DFT results

With HSE06, we obtain for N-site C (site 5 of 8) in HfW$_{3}$Mo$_{4}$N$_{8}$ (Pm) (6.25% C) (remark: doubtful: the cells may differ in a second way, such as a distortion that only some of them made, so their differences needn't come from the stated change) a N(E) within ~0.4 eV of E$_{F}$ of 0.256 states/eV per atom.
With PBEsol, we obtain for BaLaNiRuO$_{6}$ (I-4) (remark: doubtful: the moment doesn't fit the electron count, so bands are partly filled on this k-mesh) a N(E) within ~0.4 eV of E$_{F}$ of 0.376 states/eV per atom, a spin polarization near E$_{F}$ of 25.12 % and a highest spin moment of any atom of 1.609 μ_B.
Calculations on TaMoWReSe$_{8}$ (Pmm2) with HSE06+D3(BJ) (remark: doubtful: the cells may be in different spin or electronic states, so their differences needn't come from the stated change) yield a N(E) within ~0.4 eV of E$_{F}$ of 0.271 states/eV per atom.
Calculations on a neutral vacancy on the Au sublattice (site 3 of 3) in Sr$_{2}$MgAu$_{4}$Ge$_{3}$ (P-4m2) (30-atom cell) with N12 yield a N(E) within ~0.4 eV of E$_{F}$ of 0.440 states/eV per atom.
With r2SCAN+SOC, we obtain for Ti-site Mo in Ti$_{3}$Zn$_{3}$N (Fd-3m) (1 in 12) a N(E) within ~0.4 eV of E$_{F}$ of 0.604 states/eV per atom.
With HSE06, we obtain for neutral Mn on the Pt site (site 3 of 5) in MnPt$_{14}$Pd (P4/mmm) (32-atom cell) a N(E) within ~0.4 eV of E$_{F}$ of 0.629 states/eV per atom, a spin polarization near E$_{F}$ of -31.93 %, a net spin magnetization integrated over the cell of 26.77 μ_B and a highest spin moment of any atom of 4.331 μ_B.
With rMS-RPBEl, we obtain for Sc$_{8}$GeAs$_{5}$ (I-4) a N(E) within ~0.4 eV of E$_{F}$ of 0.846 states/eV per atom.
Calculations on In substituting for Ge in GeSi12C (R3m) (1 in 4) with HISS yield a N(E) within ~0.4 eV of E$_{F}$ of 0.046 states/eV per atom.
Calculations on PdCuO2 (R-3m) with PBEsol yield a N(E) within ~0.4 eV of E$_{F}$ of 0.767 states/eV per atom.
Calculations on Mg-site Mn (next to 5 Au, 3 In and 6 Mg) in Mg$_{4}$Au$_{3}$In (R-3m) (25% Mn) with HSE06 yield a N(E) within ~0.4 eV of E$_{F}$ of 0.272 states/eV per atom, a spin polarization near E$_{F}$ of -10.13 %, a net spin magnetization integrated over the cell of 4.291 μ_B and a highest spin moment of any atom of 4.449 μ_B.
Calculations on a neutral vacancy on the Fe sublattice in LaFe$_{2}$Ga$_{9}$ (P6/mmm) (24-atom cell) with WC yield a N(E) within ~0.4 eV of E$_{F}$ of 0.431 states/eV per atom.
Calculations on Pt substituting for V in V (Im-3m) (12.5% Pt) with PBEsol yield a N(E) within ~0.4 eV of E$_{F}$ of 1.120 states/eV per atom.
With LDA, we obtain for In substituting for Ge (site 4 of 5) in SnGe9 (Cm) (1 in 27) a N(E) within ~0.4 eV of E$_{F}$ of 0.140 states/eV per atom.
With r2SCAN, we obtain for neutral Ni on the Pt site (site 3 of 3) in Sr$_{2}$Pt$_{4}$NiGe$_{3}$ (P-4m2) (30-atom cell) a N(E) within ~0.4 eV of E$_{F}$ of 0.673 states/eV per atom.
With r2SCAN, we obtain for Ge-site Si (site 4 of 6) in Ge$_{3}$C$_{4}$ (Cm) (1 in 18) a N(E) within ~0.4 eV of E$_{F}$ of 0.153 states/eV per atom.
With rMS-RPBEl, we obtain for cubic BaMoO$_{3}$ a N(E) within ~0.4 eV of E$_{F}$ of 0.388 states/eV per atom.